At the B3LYP-D4/C-PCM level, the intermediate in the aqueous cleavage of the Si-C bond of Si(OH)3-CH=CH2 (a cluster model of a low-k film, as made or after a plasma) by F⁻ (3 further explicit waters, etchant at 1 mol/L, associative path; at this point: adduct) shows a d(Si–C) for the bond to the leaving group of 1.881 Å, a Si–F distance to the incoming group of 1.792 Å and an angle between the newly formed bond and the leaving-group bond of 89 °.
According to B3LYP-D4/C-PCM, the first transition state in the aqueous cleavage of the Si-C bond of Si(OH)3-CH2SiH3 (a cluster model of SiC or SiCO) by two HF (3 further explicit waters, etchant at 1 mol/L, its parts already together, associative path; at this point: Si-F forms) has a d(Si–C) for the bond to the leaving group of 1.856 Å, an imaginary frequency (absolute value) of 139 cm^-1, an internuclear distance of the nascent Si–F bond of 2.213 Å and a ∠(incoming group···central atom–leaving group) of 85 °.
According to ωB97X-D3(BJ), the reactant complex of the gas-phase reaction HfCpCl3 + Si(NH2)4 → Hf(NH2)Cl3 + Si(NH2)3(cyclo[CHCHCHCHCH]) (singlet; second reactant: a molecular model of an amino group; surface modeled: silicon nitride) has a Si-C bond distance (bond that forms during the reaction) of 3.57 Å and a MBO(Si–C) for the bond formed during the reaction of 0.00.
According to PBE0-D3(BJ), gaseous SiEtF3 has a Si-L bond length (L bound through C) of 1.834 Å, a Si-L bond length (L bound through F) of 1.580 Å, an intrinsic atomic orbital charge on the central Si of 1.93 e and a QTAIM charge on the central Si of 3.20 e.
According to ωB97X-D3(BJ), gaseous SiMeCl⁻ (doublet, anion of: chloro(methyl)silicon) has a d(Si–C) of 1.944 Å, a d(Si–Cl) of 2.248 Å and a θ_C-Si-Cl of 94 °.
According to ωB97X-D3(BJ), the ligand redistribution SiH2Cl2(g) + Al(CH3)3(g) → SiHCl2CH3(g) + AlH(CH3)2(g) has a new Si–C bond length in the first product of 1.85 Å, a Mayer bond order of the new Si-C bond in the first product of 1.15, a partial atomic charge (Hirshfeld) on Si in product 1 of 0.36 e, a new Al–H bond length in the second product of 1.59 Å, a Mayer bond index for the Al-H bond formed in the second product of 0.94 and a partial atomic charge of aluminum in the second product (Hirshfeld method) of 0.55 e.
According to B3LYP-D4/C-PCM, the third transition state in the aqueous cleavage of the Si-C bond of SiF3-CH3 (a cluster model of a low-k organosilicate) by F⁻ (4 further explicit waters, etchant at 1 mol/L, associative path; at this point: Si-C breaks and H transfer) has a d(Si–C) for the bond to the leaving group of 2.156 Å and an imaginary frequency (absolute value) of 1517 cm^-1.
At the B3LYP-D4/C-PCM level, the first transition state in the aqueous cleavage of the Si-C bond of Si(CH2SiH3)(OH)2-CH2SiH3 (a cluster model of SiC or SiCO) by HF2⁻ (3 further explicit waters, etchant at 1 mol/L, associative path; at this point: Si-F forms) shows a d(Si–C) for the bond to the leaving group of 1.867 Å, an imaginary frequency (absolute value) of 154 cm^-1, an internuclear distance of the nascent Si–F bond of 2.315 Å and a ∠(incoming group···central atom–leaving group) of 85 °.